First-principles data

r²SCAN+rVV10 gives trigonal WSn₃S₃Se₅ (space group #156) (remark: doubtful: it includes the strain energy of another functional's geometry) a ΔE_f of -0.4 eV/atom.